Calculated properties

Crystal	Symmetry	Theory	Real relative permittivity (n² − k²) at 633 nm	Im(ε) at 633 nm
W2Mo	P-3m1	r²SCAN	3.9	30